First-principles data

Q: What does rev-vdW-DF2 give for the band of the skeletal bend at N bonded to two C and Hf (mixed with the skeletal bend at Hf bonded to N and four O; one mode per cell) at the reacting site before the step O-Hf(NEtMe)(OH)2* + H2O → O-Hf(OH)3* + HNEtMe (earlier: Hf(NEtMe)4 binds at O-H and loses NEtMe as HNEtMe, then H2O replaces the grafted group's NEtMe with OH, releasing HNEtMe (twice)) on α-cristobalite SiO<sub>2</sub>(101) surface with 4.9 single silanol groups per nm² (1.6 nm² cell) (remark: such values missed their lab check in r2SCAN+rVV10)?
A: The harmonic normal-mode frequency is 424 cm^-1.

Task: estimate the PBEsol result for the band of the Si-C stretch of CH2 bonded to C and Si (2 modes per cell) at the reacting site after the step N-H* + Si(nPr)Cl3 → N-Si(nPr)Cl2* + HCl on NH<sub>2</sub>/NH-terminated β-Si<sub>3</sub>N<sub>4</sub>(0001) (6.0 NH<sub>2</sub> nm⁻², 6.0 NH nm⁻²) (1.5 nm² cell) (remark: such values missed their lab check in r2SCAN+rVV10; the product may have lower forms).
Answer: harmonic freq. (intensity-weighted avg.) 731 cm^-1

Task: estimate the r2SCAN+rVV10 result for the band of the wag of CH2 bonded to C and Zn (mixed with the rock of CH3 bonded to C; one mode per cell) at the reacting site before the step O-H* + O-ZnEt* → (O)2Zn* + C2H6 (earlier: ZnEt2 binds at O-H and loses Et as C2H6) on a-InGaZnO<sub>4</sub> surface at a coverage of 6.9 OH/nm² (1.2 nm² cell) (remark: such values missed their lab check in r2SCAN+rVV10; one small patch, and a learned potential made the glass).
Answer: harmonic normal-mode frequency 1192 cm^-1 and harmonic frequency with H replaced by D 987 cm^-1